Computed values

With transition-state theory on HSE06-D3(BJ)//r²SCAN+rVV10, we obtain for (1-ethyl-1,4-cyclohexadiene)(ethylbenzene)ruthenium adsorbed on a full inhibitor layer of trimethoxy(propyl)silane (bound by Si(nPr)(OMe)3 + H* → SiC5H13O2* + CH4O; 2.8 per nm²) on amorphous SiO2 with 4.1 OH per nm² (1.45 nm² cell, gas at 10 Pa) (remark: not checked against measurements; one patch of a glass that a learned potential made; the slab has a lower form; with estimated vibrations) a common logarithm of the fraction of sites occupied by the intact molecule at equilibrium at 250 °C, disregarding reactions of -9.2.
Calculations on H2 adsorbed on a full inhibitor layer of butanethiol (bound by BuSH + OH* → C4H9S* + H2O; 3.8 per nm²) on native-oxide model for ruthenium consisting of a disordered RuO2 layer on Ru(0001) with 3.8 OH per square nanometre (1.57 nm² supercell, gas pressure 10 Pa) with transition-state theory on rev-vdW-DF2//r²SCAN+rVV10 (remark: r2SCAN+rVV10 missed its lab check on layers' densities and losses; a structure isn't fully relaxed; its electronic state is in doubt; one patch of a glass that a learned potential made) yield a common logarithm of the fraction of sites occupied by the intact molecule at equilibrium at 250 °C, disregarding reactions of -9.0.
With transition-state theory on optB88-vdW//r²SCAN+rVV10, we obtain for tetrakis(dimethylamido)hafnium adsorbed on a full inhibitor layer of butylphosphonic acid (bound by BuPO3H2 → PC4H10O3* + H*; 2.8 per nm²) on wurtzite CoO(0001) with 5.7 bridging OH per nm² (a model of cobalt's native oxide) (1.40 nm² cell, gas at 10 Pa) (remark: not checked against measurements; this method nearly closes the oxide's gap; with estimated vibrations) a common logarithm of the fraction of sites occupied by the intact molecule at equilibrium at 250 °C, disregarding reactions of -3.2.
Calculations on bis(ethylcyclopentadienyl)ruthenium adsorbed on bare ruthenium(10-10) (0.92 nm² supercell, gas pressure 10 Pa) with transition-state theory on rev-vdW-DF2//r²SCAN+rVV10 (remark: this method missed its lab check on desorption; crowded by its periodic images; its electronic state is in doubt; r2SCAN+rVV10's magnetism here may be an artefact; the adsorbed molecule has a nearly broken bond) yield a common logarithm of the fraction of sites occupied by the intact molecule at equilibrium at 250 °C, disregarding reactions of 0.0.
Calculations on Mo(CO)6 adsorbed on a full inhibitor layer of methanethiol (bound by MeSH → CH3S* + ½ H2; 6.2 per nm²) on bare TiN(100) (1.78 nm² cell, gas at 10 Pa) with transition-state theory on r²SCAN+rVV10 (remark: not checked against measurements; with estimated vibrations) yield a common logarithm of the fraction of sites occupied by the intact molecule at equilibrium at 250 °C, disregarding reactions of -9.3.
With transition-state theory on r²SCAN+rVV10, we obtain for bis(diethylamino)silane adsorbed on a full inhibitor layer of butanethiol (bound by BuSH → C4H9S* + ½ H2; 6.1 per nm²), less one molecule per cell, on bare tungsten(110) (1.48 nm² supercell, gas pressure 10 Pa) (remark: not checked against measurements; the reference layer relaxed to a lower form; with estimated vibrations) a common logarithm of the fraction of sites occupied by the intact molecule at equilibrium at 250 °C, disregarding reactions of -9.9.
Calculations on bis(ethylcyclopentadienyl)ruthenium adsorbed on a full inhibitor layer of (dimethylamino)trimethylsilane (bound by SiMe3(NMe2) + H* → SiC3H9* + C2H7N; 3.1 per nm²) on (-111) facet of monoclinic HfO2 bearing 2.3 terminal and 2.3 bridging hydroxyl (OH) groups per square nanometer (1.31 nm² supercell, gas pressure 10 Pa) with transition-state theory on HSE06-D3(BJ)//r²SCAN+rVV10 (remark: not checked against measurements; crowded by its periodic images; with estimated vibrations) yield a common logarithm of the fraction of sites occupied by the intact molecule at equilibrium at 250 °C, disregarding reactions of -8.1.
With transition-state theory on rev-vdW-DF2//r²SCAN+rVV10, we obtain for H2 adsorbed on a full inhibitor layer of 1,3-dimethylimidazol-2-ylidene (bound by IMe → C5H7N2* + ½ H2; 3.4 per nm²) on bare copper(111) (1.48 nm² supercell, gas pressure 10 Pa) (remark: r2SCAN+rVV10 missed its lab check on layers' densities and losses) a common logarithm of the fraction of sites occupied by the intact molecule at equilibrium at 250 °C, disregarding reactions of -7.3.
Calculations on tetrakis(dimethylamido)hafnium adsorbed on a full inhibitor layer of 1,2-ethanedithiol (bound by ethanedithiol + NH2* → C2H5S2* + NH3; 3.4 per nm²), less one molecule per cell, on amorphous Si3N4 with 4.3×10¹⁴ cm⁻² NH2 and 4.3×10¹⁴ cm⁻² NH (1.16 nm² supercell, gas pressure 10 Pa) with transition-state theory on ωB97M-V//r²SCAN+rVV10 (remark: not checked against measurements; one patch of a glass that a learned potential made; the reference layer relaxed to a lower form; the slab has a lower form; with estimated vibrations) yield a common logarithm of the fraction of sites occupied by the intact molecule at equilibrium at 250 °C, disregarding reactions of -6.4.
With transition-state theory on optB88-vdW//r²SCAN+rVV10, we obtain for HfCl4 adsorbed on a full inhibitor layer of butanethiol (bound by BuSH + NH2* → C4H9S* + NH3; 3.4 per nm²), less one molecule per cell, on (2×1)-reconstructed Si(100) with each dimer capped by one NH2 and one H (NH2 groups all on the same side of the row) (1.18 nm² supercell, gas pressure 10 Pa) (remark: not checked against measurements; with estimated vibrations) a common logarithm of the fraction of sites occupied by the intact molecule at equilibrium at 250 °C, disregarding reactions of -0.2.
With transition-state theory on rev-vdW-DF2//r²SCAN+rVV10, we obtain for tetrakis(dimethylamido)hafnium adsorbed on a full inhibitor layer of bis(dimethylamino)dimethylsilane (bound by SiMe2(NMe2)2 + H* → SiC4H12N* + C2H7N; 2.0 per nm²), less one molecule per cell, on amorphous MoO3 with an OH density of 4.1 nm⁻², as a model of native Mo oxide (1.46 nm² supercell, gas pressure 10 Pa) (remark: not checked against measurements; its electronic state is in doubt; one patch of a glass that a learned potential made; with estimated vibrations) a common logarithm of the fraction of sites occupied by the intact molecule at equilibrium at 250 °C, disregarding reactions of -2.1.
Calculations on HfCl4 adsorbed on a full inhibitor layer of pyridine (bound by pyridine → C5H4N* + ½ H2; 5.2 per nm²) on bare cubic TaN(100), distorted (1.54 nm² cell, gas at 10 Pa) with transition-state theory on r²SCAN+rVV10 (remark: not checked against measurements; its electronic state is in doubt; the ideal slab's distortion is peculiar to this cell; the reference layer relaxed to a lower form; with estimated vibrations) yield a common logarithm of the fraction of sites occupied by the intact molecule at equilibrium at 250 °C, disregarding reactions of -9.9.
With transition-state theory on optB88-vdW//r²SCAN+rVV10, we obtain for bis(ethylbenzene)molybdenum adsorbed on bare cobalt(0001) (1.47 nm² supercell, gas pressure 10 Pa) (remark: not checked against measurements; a structure isn't fully relaxed; the adsorbed molecule has a nearly broken bond) a common logarithm of the fraction of sites occupied by the intact molecule at equilibrium at 250 °C, disregarding reactions of 0.0.